First-principles data

At the DFT-LDA level, AlInN₅Sc₂Y in Imm2 (remark: doubtful: it includes the strain energy of another functional's geometry) shows a heat of formation of -1.76 eV per atom.

At the DFT-LDA level, Co2PBr in P-6m2 (remark: doubtful: it includes the strain energy of another functional's geometry) shows a heat of formation of -0.36 eV per atom.

According to PW91, AlInSe₄Tl₂ in I-42m (remark: doubtful: it includes the strain energy of another functional's geometry) has a heat of formation of -0.63 eV per atom.

According to SevenNet-0 (machine-learned potential), GeO₁₂Te₄Ti in P-1 has a heat of formation of -1.51 eV per atom.

At the DFT-LDA level, CdGaInSe₄ in I-4 shows a heat of formation of -0.56 eV per atom.

According to DFT (PBE), Cd₆S₆Se₃TeZn₄ in P1 (remark: doubtful: it includes the strain energy of another functional's geometry) has a heat of formation of -0.60 eV per atom.

At the MACE-MPA-0 (machine-learned potential) level, HfTaSi2 in R-3m shows a heat of formation of -0.36 eV per atom.

At the DFT (PBEsol) level, Al₂AsGaP₂ in P3m1 shows a heat of formation of -0.46 eV per atom.

According to DFT (PBE), NiRu in C2/m (remark: doubtful: it includes the strain energy of another functional's geometry) has a heat of formation of 0.15 eV per atom.

At the DFT (PBE) level, MgSb₂ in P2₁/m (remark: doubtful: it includes the strain energy of another functional's geometry) shows a heat of formation of -0.05 eV per atom.

At the DFT (PBEsol) level, MgCuO2 in Amm2 shows a heat of formation of -1.61 eV per atom.

According to DFT (PBEsol), Mn3Ge in P63/mmc has a heat of formation of -0.10 eV per atom.